alpha-Al2O3 (space group R-3c), Cu on Al's site, charge -1, spin 1/2, about C1 symmetry, nucleus: O with 3 Al at 1.81 to 1.91 Å and 1 Cu at 1.98 Å, 1.98 Å from the atom with the most spin, mean of 2 alike | HSE06 | isotropic ¹⁷O hyperfine coupling a: -11.9 MHz | axial ¹⁷O hyperfine coupling b (A∥ = a + 2b): -4.68 MHz | quadrupole coupling eQVzz/h of ¹⁷O: 2.17 MHz | field-gradient asymmetry η: 0.56 | net spin on the atom (in its Voronoi cell): 0.019 electrons | net s spin on the atom (in its PAW sphere): 0.002 electrons
TiSi₂(001) (Strukturbericht C54, clean surface), Cl atom (in Cl2HSi; bonded to Si, and to Ti of the surface; one of 2 alike) of reacted SiHCl3 (split into Cl2HSi (on Si and Ti) and Cl (on Ti)), adsorption density 0.64 nm⁻² | r²SCAN on r²SCAN+rVV10 geometries (remark: the thin slab distorts; the surface is metastable, as it has a lower form; other products may be lower) | Bader charge of Cl (ground state): -0.77 e | Bader charge of Cl (with the core hole, counting its charge): -0.11 e | adsorbate's gain of Bader electrons with the core hole (which overstates the charge transfer): 0.53
SiGe (F-43m) with In replacing 3.12% of the Si atoms (7.3×10²⁰ cm⁻³), ordered alloy supercell, periodic charge-neutral doping, pristine r2SCAN lattice constants, SOC not included | TASK on r²SCAN geometries (remark: the same calculation in HSE06 missed its lab check) | calculated change in the band gap (undoped host with as many holes in jellium): 0.018 eV | optical effective mass (undoped host with as many holes in jellium): 0.294 m_e | unscreened plasma energy (undoped host with as many holes in jellium): 1.85 eV
an O vacancy with added N near the interface of amorphous SiO2 on amorphous InGaZnO4 (model 2), 1.7 Å into the amorphous SiO2 from interface 1 | TASK (remark: one site in one model; one charge is only metastable; includes a wider rearrangement of the stack; the same calculation in HSE06 missed its lab check) | transition level above valence band of amorphous InGaZnO4 (+3/+2): -1.18 eV
amorphous InGaZnO₄ surface with OH at an areal density of 6.9 nm⁻², surface O atom (bonded to H and Ga, and to Ti of the adsorbate; 0.9 Å below the adsorbate-free surface's top heavy atom) beside the adsorbed product of the step O-H* + TiCl4 → O-TiCl3* + HCl, adsorption density 0.86 nm⁻² | PBEsol ΔSCF on r²SCAN+rVV10 geometries (remark: its lab check passed, but had no case like this; one small patch, and a learned potential made the glass; the surface is metastable, as it has a lower form; the product may have lower forms) | core-level O 1s binding energy (from the vacuum level of the adsorbate-free surface, calibrated to one measured line): 536.89 eV | core-level O 1s binding-energy shift (relative to the substrate's own line): 2.25 eV
gaseous H2O2⁻, doublet, rearranged, anion of: hydrogen peroxide | ωB97X-D3(BJ) | shortest O-H distance: 0.960 Å | O-O distance: 2.517 Å
a-In-Ga-O (cation ratio In:Ga = 3:1), Ga atom (bonded to 4 O at 1.81 to 1.90 Å) (the higher in coupling of 2 such), sample 2, generated by quenching, no defect introduced | r²SCAN with semicore states (remark: such values missed their lab check; a learned potential made the glass) | quadrupole coupling C_Q of ⁷¹Ga: 16.9 MHz
single gas-phase pair of neutral F atoms, spin treatment: unrestricted, state: lowest found | scalar-relativistic CCSD(T) (remark: less sure, as one determinant describes the pair poorly; unlike r2SCAN's) | net number of unpaired spins (0.45 Å apart): 2
hydroxylated monoclinic HfO2(-111), with 2.3 terminal OH and 2.3 bridging OH per nm², band of the bend of OH bonded to two Hf (the 3rd highest in wavenumber of 4 such; one mode per cell) at the reacting site after the step O-H* + WF6 → O-WF5* + HF, 1.3 nm² cell | PBEsol (remark: not checked against measurements; the product may have lower forms; less sure, as it couples to atoms that were held) | infrared intensity (per cell, field normal to the surface): 16 km/mol
gaseous Ta(iPr)F4⁺, doublet, cation of: tetrafluoro(isopropyl)tantalum | ωB97X-D3(BJ) | Hirshfeld charge on the Ta atom: 1.15 e | Hirshfeld charge on the isopropyl ligand: 0.38 e | Hirshfeld charge on each F atom: -0.13 e | Hirshfeld spin population on the Ta atom: 0.17 | Hirshfeld spin population on the isopropyl ligand: 0.78 | lowest Hirshfeld spin population on one F atom: 0.01
decomposition of surface-bound Al(CH₃)₂Cl to surface-bound Al(CH₃)₂ and chlorine adatom on W(110) | RPBE//rev-vdW-DF2 (remark: it probably has a faster way to split) | activation barrier from the adsorbed reactant: 0.07 eV | energy of the transition state relative to the gas-phase reactant: -0.91 eV
crystalline Si₃Ge (P-4m2) with 7.5×10²⁰ cm⁻³ of Te impurities at 6.25% Ge-site occupancy, ordered alloy supercell, periodic charge-neutral doping, pristine r2SCAN lattice constants, SOC not included | r2SCAN (remark: not checked against measurements) | shift of the valence band edge on doping (aligned at the host's cores): -0.089 eV | spectral weight kept by the valence band edge: 98 % | share of the valence band edge on Te: 2.6 % | shift of the conduction band edge on doping (aligned at the host's cores): -0.314 eV | spectral weight kept by the conduction band edge: 81 % | share of the conduction band edge on Te: 8.1 %
monoclinic As2Se3 (space group P21/c), O on Se's site, on the 4e site with 2 As neighbours at a mean 2.41 Å, in the growth that favours it most, with chemical potentials relative to the elements of -2.17 eV for O and -0.23 eV for Se | r²SCAN+rVV10 with HSE06 band edges (remark: a lower state may be missing; not checked against measurements) | formation energy with Fermi level at valence band top (charge 0): 0.44 eV | formation energy with Fermi level in mid gap: 0.44 eV
the gas-phase dissociative ionization e⁻ + GeHFCl → GeHCl⁺ + F + 2 e⁻ | CCSD(T)//ωB97X-D3(BJ) (remark: not checked against measurements) | thermochemical threshold energy at 0 K: 13.24 eV
cubic scandium trialuminide (space group Pm3̄m), substitutional germanium on the scandium site | LAK + defect scattering theory (remark: not checked against measurements) | residual resistivity in the dilute limit: 11.9 μΩ cm per at.%
L21 AlCu₂Hf | r2SCAN (remark: not checked against measurements) | ballistic conductance per area (across the (001) plane): 0.589 ×10¹⁵ S/m² | ballistic conductance per area (across the (110) plane): 0.629 ×10¹⁵ S/m² | ballistic conductance per area (across the (111) plane): 0.672 ×10¹⁵ S/m² | ballistic conductance per area (mean over all planes): 0.634 ×10¹⁵ S/m²
bixbyite indium oxide, defect pair of an oxygen-site vacancy and an oxygen-site vacancy, charge +2, atom: In with 4 O at 2.22 to 2.29 Å, 2.0 Å from the defect | HSE06 ΔSCF on r²SCAN geometries (remark: such values missed their lab check, which had only other elements) | core-level In 3d binding-energy shift (relative to the same site in the perfect crystal): 0.34 eV | core-level In 3d binding-energy shift (relative to the mean over In's sites in the perfect crystal): 0.35 eV
C on Si's site near the interface of SiO2 on the polar faces of 4H-SiC, 0.8 Å into the 4H-SiC from interface 1, the Si face, (0001), of 4H-SiC against SiO2, at a site bonded to 3 C + 1 O | HSE06 (remark: one site in one model; includes a wider rearrangement of the stack; this method missed its lab check) | transition level above valence band of 4H-SiC (+2/0): 0.50 eV | transition level below conduction band of 4H-SiC (+2/0): 2.64 eV | transition level above valence band of amorphous SiO2 (+2/0): 2.67 eV | transition level below conduction band of amorphous SiO2 (+2/0): 4.80 eV
amorphous SiOCN containing 11 atomic percent hydrogen (modeled as Si₄₀O₄₀N₁₈C₁₀H₁₄), reaction Si-N + H2 → Si-H + H-N of one molecule with one Si-N bond, one typical 1.71 Å Si–N bond, bonded neighbours: 1 O and 3 N for the target Si, 3 Si for the outgoing N, whose back-bonds lie at 117° and 135° to the bond | PBE0-D3(BJ) on r²SCAN+rVV10 geometries (remark: the glass is a bond-switching model) | calculated gap of the cell at Γ (before the molecule comes): 6.67 eV | calculated gap of the cell at Γ (with the molecule beside it, before it reacts): 6.70 eV
fully H-covered Si(111) surface (one terminal H per first-layer Si), band of the Mo-Cl stretch of Cl bonded to Mo (mixed with the skeletal bend at Mo bonded to Cl, two O and Si; one mode per cell) at the reacting site after the step Si-H* + MoO2Cl2 → Si-MoO2Cl* + HCl, simulation cell of 1.2 nm² | r²SCAN+rVV10 (remark: not checked against measurements; this method's intensities are noisy on Si and Ge, and weak ones by twofold or more; the product may have lower forms) | infrared intensity (per cell, field normal to the surface): 15 km/mol
cubic titanium nitride (space group Fm3̄m), substitutional tungsten on the titanium site | PBEsol on r²SCAN geometries (remark: not checked against measurements) | solution energy (against bulk W and bulk Ti): 3.41 eV
gaseous GeH(OMe)3, name: trimethoxygermane | ωB97M-V without VV10//ωB97X-D3(BJ) (remark: not checked against measurements) | mean static electronic polarizability: 11.7 Å³
bare NiSi(010), in the setting Pnma, whose b is the shortest axis, Cl atom (in Cl2Ga; bonded to Ga) of reacted GaCl3 (split into Cl2Ga (on Ni and Si) and Cl (on Si)), coverage 0.89 per nm² | r²SCAN on r²SCAN+rVV10 geometries (remark: the thin slab distorts; the surface is metastable, as it has a lower form; other products may be lower) | Bader charge of Cl (ground state): -0.57 e | Bader charge of Cl (with the core hole, counting its charge): 0.06 e | adsorbate's gain of Bader electrons with the core hole (which overstates the charge transfer): 0.72
(110)-oriented rutile TiO₂ whose chlorinated surface holds 2.6 terminal and 2.6 bridging Cl ligands per square nanometre, etch step *TiCl2 + *O + HF(g) + HF(g) → *TiCl2-F + *O-H + HF(g) (HF splitting its H-F bond over TiCl2 and O, with a second HF as the proton's relay), site with one Ti having initial d(Ti–O) = 1.83, 1.84, 1.96, 2.01 Å and d(Ti–Cl) = 2.47, 2.50 Å, cell area 1.15 nm² | HSE06-D3(BJ)//r²SCAN+rVV10 (remark: not checked against measurements; a barrierless path may exist; a higher saddle may lie on the way; includes the strain of a crowded layer; sensitive to the slab's thickness; the barrier may be largely the molecule's release from another site; the saddle covers only a later part of the step) | activation barrier (from the adsorbed state): 1.75 eV | transition-state energy (relative to the separated reactants): 0.05 eV
interstitial O₂ in amorphous In-Ga-O (In:Ga = 2:1), cavity-adjacent site, triplet η¹-O₂ on In when q = 0, r(In–O) = 2.46 Å, terminal O not metal-coordinated | HISS (remark: a learned potential made the glass; not checked against measurements, and a related check on crystals missed; one site in one model) | effective correlation energy U: 0.74 eV
breaking of the silicon–silicon bond in Si(GeH₃)(SiH₃)(OH)-SiH₃ (a molecular model of SiGe) by the HF₂⁻ ion in water, 3 additional explicit H₂O, etchant at 1 mol L⁻¹, alternative pathway (associative) rather than the lowest found | ωB97M-V/C-PCM//B3LYP-D4 (remark: this method missed its lab check) | Gibbs energy barrier at 25 °C (largest rise from the reactants or any minimum reached first): 74.2 kJ/mol
substitutional Ag on the In site in freestanding InSe monolayer | rev-vdW-DF2 (remark: such values missed their lab check) | transition level above valence band (+2/+1): -0.78 eV | transition level below conduction band (+2/+1): 2.24 eV | transition level relative to the vacuum level (+2/+1): -6.94 eV | transition level above valence band (+1/0): -0.20 eV | transition level below conduction band (+1/0): 1.66 eV | transition level relative to the vacuum level (+1/0): -6.36 eV
the gas-phase dissociative ionization e⁻ + Ir(allyl)2 → Ir(allyl) + allyl⁺ + 2 e⁻ | r²SCAN-D4//ωB97X-D3(BJ) (remark: not checked against measurements) | thermochemical threshold energy at 0 K: 11.93 eV
gas-phase reaction [Bi(OiPr)3]2 → 2 Bi(OiPr)3 | a collision-limit estimate on r²SCAN-D4//PBE0-D3(BJ) (remark: not checked against measurements) | log10 of an upper bound on the high-pressure rate constant in s⁻¹ (200 °C): 11.3 | log10 of an upper bound on the high-pressure rate constant in s⁻¹ (300 °C): 12.8
orthorhombic palladium monosilicide (space group Pnma), 0.2 at% Si above stoichiometry | PBEsol + transition-state theory with r²SCAN vibrations (remark: the same calculation in r2SCAN missed its lab check on diffusion in compounds; a lower path may exist) | Arrhenius activation energy at 300 °C of the net-transport (not tracer) diffusivity of Si (along a): 2.55 eV | log10 of the net-transport (not tracer) diffusivity of Si in cm²/s at 100 °C (along a): -34.5 | log10 of the net-transport (not tracer) diffusivity of Si in cm²/s at 300 °C (along a): -23.8 | log10 of the net-transport (not tracer) diffusivity of Si in cm²/s at 400 °C (along a): -20.4
gallium arsenide (space group F4̄3m), ordered alloy with zinc at a site fraction x = 1/8 on the gallium sublattice, cell formula Ga₇ZnAs₈, SG F4̄3m, charge 0, shear plane (111), shear direction [112̄], other σij = 0 | r2SCAN | true shear stress (at 42% shear strain): 6.09 GPa | true shear stress (at 45.5% shear strain): 5.96 GPa
gas-phase abstraction pathway from NbBr₅ + H to NbBr₄ + HBr | transition-state theory with Eckart tunneling on ωB97M-V//ωB97X-D3(BJ) (remark: not checked against measurements) | log10 of the rate constant in cm³ molecule⁻¹ s⁻¹ (100 °C, high-pressure limit): -11.4 | log10 of the rate constant in cm³ molecule⁻¹ s⁻¹ (200 °C, high-pressure limit): -11.0 | log10 of the rate constant in cm³ molecule⁻¹ s⁻¹ (300 °C, high-pressure limit): -10.8 | log10 of the rate constant in cm³ molecule⁻¹ s⁻¹ (400 °C, high-pressure limit): -10.6